Simulation summary

1. TiTa₂W₂Mo₄ (C2/m, no. 12), (100)-oriented surface, 12.8 Å film: r²SCAN work function 4.27 eV
2. Mg₆PtAg₂ (P3̄m1, no. 164), (101̄0)-oriented surface, 8.1 Å film: HSE06 (remark: doubtful: the cells may differ in a second way, such as a distortion that only some of them made, so their differences needn't come from the stated change) work function 3.76 eV
3. NbMoN (P3m1, no. 156), (112̄0)-oriented surface, 6.2 Å film: MS0 work function 3.54 eV
4. ZrSnSe4, Ga substituting for Sn in a sheet, 16.7% Ga: HSE12s work function 6.65 eV
5. DyCd₂ (P6/mmm, no. 191), (112̄0)-oriented surface, 9.9 Å film: PBEsol work function 3.88 eV
6. Au₃InSbBi (P2₁/m, no. 11), (100)-oriented surface, 14.8 Å film: LDA work function 4.46 eV
7. PdZn₃ (I4/mmm, no. 139), (100)-oriented surface, 5.5 Å film: optB88-vdW work function 4.55 eV
8. Pt₂AuAg₃ (P3̄m1, no. 164), (0001)-oriented surface, 7.1 Å film: r²SCAN (remark: doubtful) work function 4.85 eV